Calculated properties

Calculations on a phosphorus atom occupying a silicon lattice site next to an oxygen interstitial in 4H-silicon carbide (4H polytype, charge -1, on the Si site with 4 C at 1.88 to 1.89 Å, atom: C with 3 Si at 1.86 to 1.98 Å, 1 P at 1.88 Å and 1 O at 2.28 Å, 1.9 Å from the defect) with PBEsol ΔSCF on r2SCAN geometries (remark: such values missed their lab check) yield a C 1s binding energy shift with respect to the corresponding site in the pristine bulk of -0.21 eV and a ΔEB(C 1s) relative to the perfect-crystal C site average of -0.24 eV.